RPBE//rev-vdW-DF2 gives SiClCH3* → CH3* + SiCl* on Co/Si-terminated CoSi(100) (remark: not checked against measurements) a reaction energy (each species adsorbed separately) of 0.41 eV.
r2SCAN+rVV10 gives the reaction MoO2Cl2 → MoO2Cl* + Cl* at a full inhibitor layer of methoxytrimethylsilane (bound by SiMe3(OMe) → SiC4H11O* + ½ H2; 2.6 per nm²) on clean molybdenum (110) surface (surface cell area 1.54 nm²) (remark: not checked against measurements) a reaction energy (from the separated reactants to the adsorbed products) of -4.89 eV.
optB88-vdW//rev-vdW-DF2 predicts that the surface reaction BHF2_ads → BF2_ads + H_ads on single-crystal Ru(0001) (remark: not checked against measurements) has a reaction energy (each species adsorbed separately) of -0.12 eV.
rev-vdW-DF2//r2SCAN+rVV10 gives the reaction [C2H3O2]* + Ru(EtCp)(dmpd) → dmpd* + [C2H3O2]Ru(EtCp)* (Ru(EtCp)(dmpd) = (2,4-dimethylpentadienyl)(ethylcyclopentadienyl)ruthenium) at a full inhibitor layer of acetic acid (bound by AcOH + OH* → C2H3O2* + H2O; 3.4 per nm²) on a-SiO2 with an OH site density of 4.1 sites/nm² (surface cell area 1.45 nm²) (remark: not checked against measurements; one patch of a glass that a learned potential made; the slab has a lower form) a reaction energy (from the separated reactants to the adsorbed products) of 0.22 eV and a reaction energy (from the separated reactants to the separated products) of 2.05 eV.
optB88-vdW//rev-vdW-DF2 predicts that the reaction SiH3Cl* → SiH3* + Cl* on Si-terminated C54-TiSi2(111) precovered with 8.8 Si per nm² (1.36 nm² cell) (remark: not checked against measurements) has a reaction energy (each species adsorbed separately) of -0.40 eV.
HSE06-D3(BJ)//r2SCAN+rVV10 gives the reaction Si-H* + Ru(tmm)(CO)3 → Si-Ru(CO)3(tmm·H)* (Ru(tmm)(CO)3 = tricarbonyl(trimethylenemethane)ruthenium) on dimerized Si(100)-(2×1) surface saturated with one H atom per dimer atom (surface cell area 1.18 nm²) (remark: not checked against measurements) a reaction energy (from the separated reactants to the adsorbed products) of -0.98 eV.
r2SCAN on r2SCAN+rVV10 geometries predicts that the reaction Si-C + H2O → Si-OH + H-C of one molecule with one Si-C bond in a-SiBCN (8 at.% H, Si28B24N54C8H10 supercell) (min. found across such bonds) (remark: the same calculation in r2SCAN+rVV10 missed its lab check on reaction energies; the glass is a bond-switching model; this glass's gap and easiest reactions may be those of defects) has a reaction energy (from the free gas and the empty glass, negative if favourable) of -1.38 eV.
r2SCAN+rVV10//rev-vdW-DF2 predicts that the reaction CH* → C* + H* on Si-terminated hexagonal MoSi2(10-11) (remark: not checked against measurements) has a reaction energy (each species adsorbed separately) of 0.12 eV.
r2SCAN+rVV10//rev-vdW-DF2 predicts that SiH3SiH* → SiH3* + SiH* on Si-terminated CoSi2(111) (remark: not checked against measurements) has a reaction energy (each species adsorbed separately) of -0.94 eV.
optB88-vdW//rev-vdW-DF2 gives dissociation of adsorbed Ni(CH2CHCH2) into adsorbed Ni(CH2CHCH) and an adsorbed H atom on Ni-terminated δ-Ni2Si(100) (axes b < a < c) (remark: this method puts whole depositions too far uphill) a reaction energy (each species adsorbed separately) of 0.61 eV.
rev-vdW-DF2//r2SCAN+rVV10 predicts that the reaction O-H* + MoOF4 → O-MoOF3* + HF on a-HfO2 with an OH site density of 6.7 sites/nm² (surface cell area 1.19 nm²) (remark: not checked against measurements; one patch of a glass that a learned potential made) has a reaction energy (from the separated reactants to the adsorbed products) of -1.18 eV, a reaction energy (from the separated reactants to the separated products) of -0.53 eV, a reaction energy (from the separated reactants to the separated products, with the surface annealed) of -1.17 eV and a desorption energy of the gaseous product of 0.66 eV.
RPBE//r2SCAN+rVV10 predicts that the reaction SiHCl2* → SiHCl* + Cl* (decomposition of an adsorbed fragment; the group's Cl moves to a surface Ge atom that is three or more bonds from its site, and its Si atom bonds to a surface Ge atom that is two bonds from its site) at the two atoms of one dimer (Ge-SiHCl2 and Ge-H) on otherwise clean Si(001)-(2×1) with all first-layer atoms being Ge (2.36 nm² supercell) (remark: not checked against measurements) has a reaction energy (to the product, at the best site found) of 0.06 eV.